First-principles data

- bare Mo(110) surface relative to amorphous SiO2 with 4.1 OH nm⁻², initial uptake of bis(ethylbenzene)molybdenum after the inhibitor pyridine (100 Pa; a layer with a one-molecule gap in each cell wherever it stays), P_prec = 10 Pa: transition-state theory on r²SCAN+rVV10 (no better than guessing on published processes) (remark: this method missed its lab check on sticking probabilities; first steps on ideal surfaces, not a film's selectivity; one patch of a glass that a learned potential made; the limits are for a further step that takes 1 s or no time; the slab has a lower form; this approach missed its lab check on selectivity; uptake on Mo(110) is rough; uptake on SiO2 is rough) minimum log10 ratio of the uptake rate on Mo(110) to that on SiO2 at 150 °C -11.2, minimum log10 ratio of the uptake rate on Mo(110) to that on SiO2 at 250 °C -9.1, minimum log10 ratio of the uptake rate on Mo(110) to that on SiO2 at 350 °C -7.7, upper bound on log10 of the uptake-rate ratio, Mo(110) to SiO2, at 150 °C -9.7, upper bound on log10 of the uptake-rate ratio, Mo(110) to SiO2, at 250 °C -5.3, upper bound on log10 of the uptake-rate ratio, Mo(110) to SiO2, at 350 °C -2.2